{"compound": "CaMgNi6C2", "space_group": "Fm-3m", "method": "DFT (PBE)", "highest magnetic moment on any atom [Bohr magnetons]": 0.06, "saturation magnetic polarisation J_s [T]": 0.04, "abs(P(E_F)) [%]": 34, "lowest energy among non-FM spin configurations, referenced to FM [meV per magnetic atom]": 0.0}
{"compound": "NaPdF3", "space_group": "Pnma", "method": "hybrid DFT (HSE06)", "highest magnetic moment on any atom [Bohr magnetons]": 1.41, "saturation magnetic polarisation J_s [T]": 0.00, "lowest energy among non-FM spin configurations, referenced to FM [meV per magnetic atom]": -109}
{"compound": "Fe5B3", "space_group": "I4/mcm", "method": "DFT (r2SCAN)", "highest magnetic moment on any atom [Bohr magnetons]": 2.42, "saturation magnetic polarisation J_s [T]": 1.88, "abs(P(E_F)) [%]": 21, "lowest energy among non-FM spin configurations, referenced to FM [meV per magnetic atom]": 103}
{"compound": "MnOF", "space_group": "Pna21", "method": "r2SCAN+U", "highest magnetic moment on any atom [Bohr magnetons]": 3.42, "saturation magnetic polarisation J_s [T]": 1.47, "abs(P(E_F)) [%]": 100, "lowest energy among non-FM spin configurations, referenced to FM [meV per magnetic atom]": 14}